First-principles data

pristine (1̄11) facet of m-HfO₂, I atom (bonded to Hf, and to Hf of the surface; I-Hf 2.93 Å, I-surface Hf 3.18 Å) of intact adsorbed HfI4, coverage 0.76 per nm² by PBEsol ΔSCF on r2SCAN+rVV10 geometries (remark: its lab check passed, but had no case like this) => core-level I 3d5/2 binding energy (from the vacuum level of the adsorbate-free surface, calibrated to one measured line) 624.26 eV
bare (101̄0) facet of hexagonal wurtzite ZnO, I atom (bonded to 2 Zn of the surface) of reacted SiH2I2 (split into H2ISi (on O and Zn) and I (on Zn)), coverage 0.75 per nm² by PBEsol ΔSCF on r2SCAN+rVV10 geometries (remark: its lab check passed, but had no case like this; other products may be lower) => core-level I 3d5/2 binding energy (from the vacuum level of the adsorbate-free surface, calibrated to one measured line) 624.99 eV